With r2SCAN+rVV10, we obtain for the etch step (*O)2SiF2 + HF(g) + H2O(g) → (*O)SiF3 + *OH + H2O(g) (HF breaking the Si-O back bond, with H2O as the proton's relay; once the site has reacted with 1 HF) on amorphous SiO2 with 4.1 F per nm² (at the Si that starts bonded to F at 1.56, F at 1.57, O at 1.60 and O at 1.60 Å, whose 1.60 Å bond breaks, 1.45 nm² cell) (remark: one patch of a glass that a learned potential made; one site of one small amorphous model; the surface is metastable, as it has a lower form) a change in the cell's outward dipole (after the step, with any gaseous product gone, from the surface before the step) of 0.13 e Å.

Calculations on the etch step (*Ge)2(*GeI)GeI + I2(g) → (*Ge)(*GeI)GeI2 + *GeI (I2 breaking the Ge-Ge back bond) on iodine-passivated Ge(100)-2×1 surface with one iodine atom on each dimer atom (supercell cross-section 1.28 nm²) with r2SCAN+rVV10 yield a change in the cell's outward dipole (with the products adsorbed, from the surface before the step) of 0.02 e Å.